Task: estimate the r²SCAN+rVV10 result for an adsorbed Ga monomer on TiN(111) with a full NH overlayer that continues the N sublattice (remark: an idealized termination).
Answer: adatom–N bond length (shortest) at the most stable site 2.16 angstrom, z$_{ad}$ − z$_{top}$(clean) at the lowest-energy site 0.43 angstrom, net atomic charge from Bader analysis at the most stable site 0.63 e and Hirshfeld spin moment (absolute value) of the adsorbed atom at its global-minimum adsorption site 0.00 μB

Task: estimate the rev-vdW-DF2 result for an isolated Mg adatom on clean β-Mo$_2$N(001).
Answer: minimum adatom–N distance at the TS of the lowest-barrier hop 2.71 angstrom, Δz from the clean surface's topmost atom, at the saddle point of the hop with the lowest activation energy 2.07 angstrom, Bader charge in the transition state (TS) of the easiest hop 0.69 e and adatom spin moment magnitude (Hirshfeld) at the lowest-barrier hopping saddle point 0.00 μB